compound  space group  method  density of states N(E) averaged over approximately EF ± 0.4 eV [states/eV per atom]
Zr₃TiSe₂Te₆  P2/m  MVS  0.260